Computed values

hydrogenated amorphous silicon carbide (a-SiC:H, 42 at.% H, Si₄₀C₄₄H₆₀ cell), reaction Si-CH3 + H2 → Si-H + CH4 of one molecule with one Si-CH3 bond, one representative site: d(Si–C) = 1.88 Å, attacked Si neighbors 4 C, leaving C neighbors 3 H + 1 Si, ∠Si–C–X = 106°, 108°, 120° from this bond by r2SCAN+rVV10 (remark: this method missed its lab check on reaction energies; the glass is a bond-switching model) → E_products − E_reactants (free molecule and empty glass as reactants, byproduct removed to the gas phase) -0.25 eV
Cu (space group Fm-3m), complex of an interstitial O atom and a substitutional P_Cu defect, 108-site supercell, pair distance 1.64 Å, no shared host neighbors, O coordinated to 4 Cu by PBEsol on rescaled r2SCAN geometries (remark: not checked against measurements) → E_bind (> 0 attractive, < 0 repulsive) 0.505 eV
2×1-reconstructed Si₀.₅Ge₀.₅(100) surface, one Cl per dimer atom, after 4.9 Cl per square nanometre are replaced by F, reaction Cl(surface) + HF(g) → F(surface) + HCl(g), lateral cell area of 1.23 nm² by (RPA+rSE)@PBEsol//r2SCAN+rVV10 (remark: r2SCAN+rVV10 missed its lab check on metals; a rebuilt layer, which a real surface needn't reach; one random arrangement of the alloy) → integral reaction energy at this coverage, averaged from zero coverage -0.09 eV
W(110) (clean surface), ordered monolayer of the amine C6H7N (R-NH2 → RNH2*, R = phenyl), grafting density 3.54 molecules/nm², 1 per simulation cell by optB88-vdW on rev-vdW-DF2 geometries (remark: not checked against measurements; noisy by about 0.05 eV) → work function Φ of the uncoated substrate 5.05 eV
CoAl intermetallic (space group Pm-3m), glide on (110) with slip vector 1/2[1-11], ε⊥ = −3% (tension positive), energies as enthalpies at the resulting constant normal stress by PBEsol on r2SCAN geometries (remark: not checked against measurements) → unstable stacking energy, atoms relaxed only perpendicular to the fault plane 1711 mJ/m², generalized stacking fault energy (GSFE) at the end of the slip path, relaxed only normal to the fault plane 1599 mJ/m²
adsorbate-free Mo (110) facet, surface Mo atom (bonded to H and 10 Mo; level with the adsorbate-free surface's top heavy atom; one of 6 alike) beside the adsorbed product of the step SiH2* → SiH* + H* (earlier: SiH4 dissociates at its bond to H, then the fragment gives H to the face), adsorbed at a surface density of 0.89 × 10¹⁴ per cm² by r2SCAN ΔSCF on r2SCAN+rVV10 geometries (remark: its lab check passed, but had no case like this; the product may have lower forms) → BE(Mo 3d5/2) relative to the Fermi edge with single-line experimental calibration 227.73 eV, Mo 3d5/2 core-level shift with respect to the substrate line -0.16 eV, initial-state contribution to the Mo 3d5/2 core-level shift relative to the substrate peak -0.03 eV, final-state relaxation term in BE(Mo 3d5/2) − BE(substrate Mo 3d5/2) -0.13 eV
a free-standing (001) film of 4 cation layers cut from tetragonal (P42/nmc) ZrO2, indexed on a 3.6 × 3.6 × 5.2 Å cell, with 2 × (O replaced by 2 F) on each face per 26 Å² cell by r2SCAN+rVV10 (remark: not checked against measurements; the film left that phase as it relaxed, and what it became depends on the search) → slab excess energy over the bulk crystal and isolated HF and H₂O at 0 K, divided by the combined area of both faces -1.322 J m-2, E_rel w.r.t. bulk monoclinic P21/c, HF(g) and H₂O(g) at 0 K -472.1 meV per cation, reaction energy ΔEr of the pristine film with HF, releasing H₂O, per O replaced by 2 F (negative if favourable) -2.380 eV, magnitude of the vacuum-level step across the film 0.00 eV
surface reaction Ta(cyclo[CCHCHCHCH])(ads) → Ta(ads) + cyclo[CCHCHCHCH](ads) on Al₃Ta(110) (Al termination) by r2SCAN+rVV10//rev-vdW-DF2 (remark: this method puts whole depositions too far uphill) → ΔE_rxn (species adsorbed separately) 2.48 eV
reduced-density amorphous InGaZnO₄ (ρ = 5.24 g cm⁻³), O atom (bonded to 1 In, 1 Ga and 1 Zn; 2.72 Å from the defect) at an O vacancy holding one H (charge +1; as H on metal; the missing O was bonded to 1 In and 2 Zn; nearest metals Zn at 1.8 Å, In at 2.2 Å, Zn at 2.9 Å, Ga at 3.1 Å and Ga at 3.2 Å) by r2SCAN (remark: such values missed their lab check; a learned potential made the glass) → ¹⁷O NMR quadrupolar coupling parameter C_Q 3.13 MHz, ηQ 0.40
3C-SiC (space group F-43m), Ni on C's site, charge +2, Ni relaxed off the site, like an interstitial beside a vacancy by PBEsol (remark: from a small supercell, whose images affect the defect strongly) → minimum principal value of the onsite force-constant tensor Φii of the nickel atom 9.6 eV/Å², on-site force constant of Ni along the intermediate principal axis 17.4 eV/Å², on-site force constant of Ni along the stiffest direction 17.4 eV/Å²
Si (space group Fd-3m), hydrostatic tensile loading by PBEsol (remark: not checked against measurements) → σ_ideal in hydrostatic tension (true stress, first peak) 14.9 GPa, average engineering linear strain at the stress maximum 14 %
a-HfO₂/a-In₂O₃ interface with a nearby oxygen vacancy, 6.5 Å into the amorphous In2O3 from interface 1, total charge +2, reaction: H in the O vacancy + H on a nearby anion → the vacancy + H2 by HISS (remark: one path at one site in one model; may include a change elsewhere in the stack; the reactants have a lower arrangement; the products have a lower arrangement; not checked against measurements) → ΔE = E_final − E_initial 0.44 eV
hexagonal La₂O₃ (space group P-3m1), N_{O}, energetically preferred configuration in each charge state by r2SCAN (remark: its two charges lie on unlike sites or axes; not checked against measurements) → charge-state transition level (0/-) referenced to the VBM 1.58 eV, pressure dependence of the (0/-1) level above EV, d(ET − EV)/dP -5 meV/GPa, pressure coefficient of EC − ε(0/-1) 6 meV/GPa
monoclinic HfO2 (space group P21/c), Sn on Hf's site next to a vacancy of O, charge 0, on the O site with 3 Hf at 2.04 to 2.14 Å by r2SCAN → q_Bader(O) for one atom 2.9 Å from the defect center -1.31 e, ⟨q_Bader⟩ over 2 O atoms at 3.0 Å from the defect centre -1.31 e, ⟨q_Bader⟩ over 3 O atoms at 3.1 Å from the defect centre -1.36 e, q_Bader(O) for one atom 3.5 Å from the defect center -1.32 e, q_Bader(Hf) for one atom 3.8 Å from the defect center 2.65 e, q_Bader(O) for one atom 3.9 Å from the defect center -1.36 e
tetragonal P42/nmc Hf₀.₅Zr₀.₅O₂, Hf₁₆Zr₁₆O₆₄ SQS supercell, one configuration, matched to the polar phase's (101) plane at -1% biaxial strain, own lowest-energy orientation by LDA (remark: not checked against measurements) → direction-averaged optical permittivity 5.41
the aqueous oxidation of the Si-C bond of Si(OH)3-CH3 (a cluster model of a low-k organosilicate) by peracetic acid, 3 further explicit waters, etchant at 1 mol/L, multistep oxidation by ωB97M-V/SMD//B3LYP-D4 (remark: this method missed its lab check) → ΔG of the reactant complex vs. separated reactants (25 °C) 15.2 kJ/mol, Gibbs free energy change at 25 °C from the separated reactants to transition state 1 (Si-O bond-forming step) 99.2 kJ/mol, Gibbs free energy of the intermediate (adduct) relative to the separated reactants at 25 °C 91.5 kJ/mol, Gibbs free energy change from the separated reactants to the product complex at 25 °C -322.5 kJ/mol
Cu substituting for Al at the Σ3 (112)[1-10] symmetric tilt grain boundary in L12 Al3Sc, 0.61 solute atoms per nm² by LAK + Landauer transport (remark: the same calculation in r2SCAN missed its lab check on pure metals' clean boundaries; the solute hardly binds there; the solute's site lies off the boundary plane; may not be converged) → solute contribution to the specific grain boundary resistance 0.090 fΩ m², resistance-area product 1.87 fΩ m², average probability of electron reflection 51.2 %, ballistic Landauer conductance per unit area 0.2740 ×10¹⁵ S/m²
reaction [Au(H₂O)₂]⁺ + Cl⁻ ⇌ [AuCl(H₂O)] + H₂O in aqueous solution by ωB97M-V/C-PCM//B3LYP-D4 with no outer waters (remark: the same calculation in ωB97M-V/SMD missed its lab check) → decadic logarithm of the complexation constant at 25 °C 17.2
w-GaN with 18.8% Si and 6.25% compensating vacancies on the cation sublattice, zero stress, single Ga₃₆Si₉N₄₈ SQS, monodomain state by HSE06 (remark: not checked against measurements) → elastic constant C11 351 GPa, elastic constant C12 123 GPa, elastic constant C13 89 GPa, elastic constant C33 373 GPa, elastic constant C44 98 GPa
HfC (hafnium carbide) (space group Fm-3m) by r2SCAN → E_f -1.16 eV per atom; vs experiment: formation enthalpy -209.6 kJ/mol
the aqueous cleavage of the Si-Si bond of SiH(GeH3)(SiH3)-SiH3 (a cluster model of SiGe) by water, 3 further explicit waters, in pure water, direct path with no adduct by PBE0-D3(BJ)/SMD//B3LYP-D4 (remark: this method missed its lab check) → ΔG of the reactant complex vs. separated reactants (25 °C) 20.5 kJ/mol, Gibbs energy at 25 °C of the activated complex (forming Si···O, breaking Si···Si, transfer of 4 H) minus that of the isolated reactants 141.7 kJ/mol, Gibbs free energy change from the separated reactants to the product complex at 25 °C -15.4 kJ/mol
Y adatom on Al/Y-terminated C15 Al2Y(110), bulk-truncated surface, most stable termination by RPBE (remark: not checked against measurements; its lowest form is Y on Al's site plus Al adatom; uses lower magnetic states in which it wasn't relaxed; this ideal face wouldn't be stable in equilibrium) → effective formation energy, measured from the perfectly stoichiometric bulk crystal at 300 °C 0.35 eV
aniline adsorbed on Ru(0001), with a full layer of H in fcc hollows, associative (non-dissociative) adsorption at 0.99 nm⁻² by rev-vdW-DF2 (remark: not checked against measurements) → adsorption energy (negative if bound) -0.69 eV
gaseous CFCl2I, name: dichlorofluoroiodomethane by ωB97X-D3(BJ) → angle subtended at C by F and I 108 deg
Al(CH₃)₃ on Al/Ni-terminated NiAl(110) with 3.2 preadsorbed CH₂CHCH₂ per nm², simulation cell of 0.94 nm² in the surface plane by r2SCAN+rVV10//rev-vdW-DF2 (remark: the same calculation in rev-vdW-DF2 missed its lab check on clean surfaces; it binds differently on the clean surface) → adsorption energy difference from the bare surface (positive if weaker) 0.26 eV
trimethyl(pyrrolidino)silane adsorbed on TiN(111), with a full layer of NH in the places of the next N, coverage 1.08 per nm², intact by r2SCAN+rVV10 (remark: an idealized termination) → closest H···N hydrogen-bonding contact, surface N-H as donor 2.40 Å
tetragonal (P42/nmc) Hf0.5Zr0.5O2 with Gd on 12.5% of the cation sites, Ge on 6.25% of the cation sites and compensating vacancies on 3.12% of the O sites, stress-free, one quasi-random Hf13Zr13Gd4Ge2O62 cell by r2SCAN+rVV10 → cell volume normalised by the number of cation sites 33.72 Å3
gas-phase abstraction reaction of SiBr₄ with CH₃ to give SiBr₃ and CH₃Br by transition-state theory with Eckart tunneling on ωB97M-V//ωB97X-D3(BJ) → log10 k at 100 °C (high-pressure limit, k in cm³ molecule⁻¹ s⁻¹) -25.2, log10 k at 200 °C (high-pressure limit, k in cm³ molecule⁻¹ s⁻¹) -22.6, log10 k at 300 °C (high-pressure limit, k in cm³ molecule⁻¹ s⁻¹) -20.8, log10 k at 400 °C (high-pressure limit, k in cm³ molecule⁻¹ s⁻¹) -19.6
LaAu intermetallic (space group Pnma), r2SCAN-relaxed structure, b < c < a by r2SCAN → ρ₀λ product along a (constant mean free path approximation) 23.6 ×10⁻¹⁶ Ω m², ρλ along the b axis at constant λ 28.7 ×10⁻¹⁶ Ω m², product of bulk resistivity and electron mean free path for current along c, with constant mean free path 20.5 ×10⁻¹⁶ Ω m², resistivity-mean free path product ρλ in the constant-λ approximation (from the orientationally averaged conductivity) 23.8 ×10⁻¹⁶ Ω m²
one W atom on suspended single-layer 1H-MoSe₂ with two adjacent Se2 double vacancies, each an empty column by RPBE on r2SCAN+rVV10 geometries (remark: not checked against measurements; a trap on the path costs more to leave; leaving the opening costs more) → through-plane migration barrier across the sheet from the landing site 0.77 eV
a-InGaZnO (In:Ga:Zn = 1:1:2), H atom (neighbours Ga at 1.62 Å (which has 3 O), Ga at 1.78 Å (4 O); nearest O at 2.48 and 2.50 Å) at an O vacancy holding one H (charge -1; as H on metal; the missing O was bonded to 2 Ga and 1 Zn; nearest metals In at 1.8 Å, Zn at 2.1 Å, Ga at 2.7 Å, In at 3.0 Å and Ga at 3.1 Å) by r2SCAN (remark: such values missed their lab check, which had only other elements; a learned potential made the glass; it may ionize in a larger cell; metals trap two of the electrons, and in HSE06 such forms are almost never as stable as charge +1) → C_Q(²H) 0.082 MHz, ηQ 0.21
YPdZn intermetallic (space group Pnma), relaxed using the r2SCAN functional, b the shortest axis and c the longest by HSE06 → areal ballistic conductance for transport normal to the (001) plane 0.279 ×10¹⁵ S/m², areal ballistic conductance for transport normal to the (100) plane 0.436 ×10¹⁵ S/m², areal ballistic conductance for transport normal to the (010) plane 0.592 ×10¹⁵ S/m², areal ballistic conductance for transport normal to the (110) plane 0.600 ×10¹⁵ S/m², areal ballistic conductance for transport normal to the (101) plane 0.379 ×10¹⁵ S/m², areal ballistic conductance for transport normal to the (011) plane 0.541 ×10¹⁵ S/m²